Within HSE06 hybrid DFT, HfTiZn [P4/nmm, no. 129] is found to have a volume of 18.1 Å^3/atom.
Cd<sub>3</sub>S<sub>4</sub>SeZn<sub>2</sub> [Cm, no. 8] was studied in DFT-LDA, where its volume equals 22.4 Å^3/atom.
Within PET-OMAD-S (machine-learned potential), Ti3N4 [C2/m] is found to have a volume of 10.4 Å^3/atom.
GaHfRh<sub>2</sub> [Immm, no. 71] was studied in r2SCAN meta-GGA, where its volume equals 15.3 Å^3/atom.